First-principles data

When a neutral Si vacancy (site 3 of 5) in GeSi7 (Amm2) (32-atom cell) is calculated with DFT-PBE, the calculated energy of the lowest unoccupied state relative to the highest occupied state is 0.000 eV.
We ran DFT-PBEsol on Co substituting for Ni in Fe2PtNi (P4/mmm) (25% Co) and found that its unit cell dimension a is 3.648 Å, its c is 3.650 Å, its doped-site bond distance d_avg, averaged over the 12 nearest neighbours is 2.577 Å and its lattice volume change on a per-atom basis is 0.003 %.
When tetragonal Al₂TaVO₈ (I4̄) is calculated with PET-OMAD-S+D3(BJ) (machine-learned potential), the Γ-point frequency of the computational cell's topmost phonon branch is 830.7 cm⁻¹.
We ran r²SCAN+D3(BJ) on a nanosheet of rhombohedral GaS (R3̄m) (3 ML) and found that its CBM depth below vacuum is 3.76 eV.
When W is calculated with DFT-PBEsol, the electronic density of states near the Fermi level (within about 0.2 eV) is 0.460 states/eV per atom and the mean carrier speed at the Fermi energy is 8.228 10⁵ m/s.
We ran HSEsol on a sheet of BiSbTe3 (R3m) (2 layers) and found that its calculated smallest direct gap is 0.809 eV.
When tetragonal Si₂Ge₅C (P4̄2m) is calculated with GFN1-xTB (tight binding), the cell volume per atom is 20.8 A^3/atom.
When a neutral He interstitial (Heᵢ) in delta-MoN (P6₃mc) (32-atom host supercell) is calculated with DFT-r2SCAN, the max. displacement of host atoms is 0.131 Å.
We ran optB88-vdW on a neutral Cu vacancy (V_Cu) in cubic NaCu₂ (Fd3̄m) (copper-rich, 48 atoms/cell) (remark: doubtful: it includes the strain energy of another functional's geometry) and found that its formation energy E_f is 0.78 eV.
When a nanosheet of InGaS₂ is calculated with PET-MAD-S 1.6+D3(BJ) (machine-learned potential) (remark: doubtful: the cell and its end members may not have kept one structure), the E_mix (reference: InS and GaS sheets of the same type) is 12.63 meV/atom.
When a neutral Sn vacancy (V_Sn) (site 1 of 2) in trigonal TiSn₂S₃Se₃ (P3m1) (36-atom host supercell) is calculated with PBE+D3(BJ), the average outward breathing displacement of the defect's nearest neighbours is -0.211 Å and the max. displacement of host atoms is 1.252 Å.
When trigonal MgHgZnTe₃ (P3m1) is calculated with DFT-PBEsol, the bulk elastic modulus is 42 GPa.